According to HSEsol, RbK2Na6Sb3 in P-3m1 has a net magnetization of 0.00 Bohr magnetons per atom.
At the r2SCAN meta-GGA level, InTa2N2 in Cmc2_1, No. 36 shows a net magnetization of 0.00 Bohr magnetons per atom.
According to r2SCAN meta-GGA, SrBeO2 in P3_121, No. 152 has a net magnetization of 0.00 Bohr magnetons per atom.
At the r2SCAN meta-GGA level, CuZn2FeO4 in P-3m1, No. 164 shows a net magnetization of 0.00 Bohr magnetons per atom.
At the r2SCAN meta-GGA level, Ti3FeC4 in Cmmm, No. 65 shows a net magnetization of 0.00 Bohr magnetons per atom.
At the r2SCAN meta-GGA level, GaZr3N5 in P2/m, No. 10 shows a net magnetization of 0.00 Bohr magnetons per atom.
At the r²SCAN+rVV10 level, Fe2Re4O16(O2)·12H2O in P-1, No. 2 shows a net magnetization of 0.00 Bohr magnetons per atom.
At the HSE06 hybrid DFT level, Y3MoN5 in P21/m shows a net magnetization of 0.00 Bohr magnetons per atom.
According to r2SCAN meta-GGA, Nb2RuRh4Pt in I4/mmm has a net magnetization of 0.00 Bohr magnetons per atom.
According to r²SCAN+rVV10, FeBSe3 in C2/m has a net magnetization of 0.00 Bohr magnetons per atom.
At the r2SCAN meta-GGA level, Li5Ca3GeN5 in P1, No. 1 shows a net magnetization of 0.00 Bohr magnetons per atom.
At the r2SCAN meta-GGA level, TiW6Fe in R-3m, No. 166 shows a net magnetization of 0.24 Bohr magnetons per atom.
According to r2SCAN meta-GGA, Sr3IrO5 in C2/c, No. 15 has a net magnetization of 0.00 Bohr magnetons per atom.
According to r²SCAN+rVV10, La2SiN2S2 in Pmmn, No. 59 has a net magnetization of 0.00 Bohr magnetons per atom.
At the r2SCAN meta-GGA level, ZrSi2N4 in Cc, No. 9 shows a net magnetization of 0.00 Bohr magnetons per atom.
At the r2SCAN meta-GGA level, ScNi4Si3 in Cm, No. 8 shows a net magnetization of 0.00 Bohr magnetons per atom.
At the r2SCAN meta-GGA level, Cu3Au-type Mn3Sb shows a net magnetization of 0.80 Bohr magnetons per atom.
According to r2SCAN meta-GGA, Cr5C2Se in Cmmm, No. 65 has a net magnetization of 0.00 Bohr magnetons per atom.
At the HSE06 hybrid DFT level, Na8MgIn6TiS16 in P2/m, No. 10 shows a net magnetization of 0.00 Bohr magnetons per atom.
According to r²SCAN+rVV10, YCr2As3 in Cmcm, No. 63 has a net magnetization of 0.04 Bohr magnetons per atom.
According to r²SCAN+U+rVV10, HfV2O5 in P21/c (remark: the magnetic order is undecided) has a net magnetization of 0.00 Bohr magnetons per atom.
According to r²SCAN+rVV10, Ag2S2O5 in P2_1/c, No. 14 has a net magnetization of 0.00 Bohr magnetons per atom.
At the r²SCAN+rVV10 level, CrZn3P4 in R-3m shows a net magnetization of 0.00 Bohr magnetons per atom.
At the r²SCAN+rVV10 level, Ir2MoO7 in P-1, No. 2 shows a net magnetization of 0.08 Bohr magnetons per atom.